## K2NaPO4 (space group I-4), on the lattice of K2NaSbO4
DFT-PBEsol results
mean distance to the closest neighbouring atom: 2.027 angstrom
average distance from the P site to its 4 nearest neighbors: 1.572 angstrom

## CsF7LuY (space group No. 38)
r²SCAN+D3(BJ) results
remark: without LO-TO splitting
highest Γ-point phonon frequency: 504 1/cm

## Br2O2Sr2Zn (space group No. 12), biaxially strained by -0.5% in the (100) plane
MACE-MPA-0 (machine-learned potential) results
strain energy: 0.232 meV per atom
mean biaxial stress (tension positive): -0.335 GPa

## Sr2SnO2SeS (space group Cm)
DD-PBE0 results
calculated band gap E_g: 3.42 eV

## CMn8N (space group No. 225)
TPSS results
magnetic moment: 2.35 μB per atom

## Au3Cr (space group No. 221)
SevenNet-l3i5 (machine-learned potential) results
formation enthalpy: 0.09 eV/atom

## CoNiAgIr (space group Pmm2), on the lattice of CoNiAgCu
optB88-vdW results
average DOS within approximately ±0.2 eV of the Fermi level: 1.296 states/eV per atom
mean Fermi speed: 2.457 10⁵ m/s
spin polarization near the Fermi level: -42.48 %
maximum site-projected spin moment: 1.562 μ_B

## Sc2VZn (space group P4/mmm)
DFT-r2SCAN results
remark: not the ground state; doubtful
volume: 18.4 Å³ per atom